We ran Boltzmann transport with scattering in proportion to the density of states (r2SCAN's bands fitted to HSE06's, with spin-orbit coupling) on Sr₃Bi₂O (space group No. 63) and found that its Seebeck coefficient S at 300 K and zero doping for a scattering rate proportional to the density of states is 12 uV/K, its thermoelectric power for 10²⁰ electrons/cm³ at 300 K assuming a relaxation time inversely proportional to the density of states is 15 uV/K and its Seebeck coefficient at 300 K and a hole concentration of 10²⁰ cm⁻³ (scattering rate proportional to the DOS) is 10 uV/K.
We ran Boltzmann transport with scattering in proportion to the density of states (r2SCAN's bands fitted to HSE06's, with spin-orbit coupling) on BiCuTeSe (space group No. 160) (temperature: 300, bands: hse06) and found that its Seebeck coefficient S at 300 K and zero doping for a scattering rate proportional to the density of states is -152 uV/K.